When outward diffusion of H at the Ru(10-10) surface (the most weakly bound atom of an adsorbed layer of 10.1 H atoms/nm² (7 per cell), with the others left on the surface, from its most stable site 2.15 to 4.3 Å deep to that up to 2.15 Å deep, no tunneling) is calculated with rev-vdW-DF2 + harmonic transition-state theory (remark: not checked against measurements; the saddle leads to a state with another adatom moved), the log₁₀[k(200 °C)/s⁻¹] is 4.5, the log₁₀[k(300 °C)/s⁻¹] is 6.0 and the log₁₀[k(400 °C)/s⁻¹] is 7.1.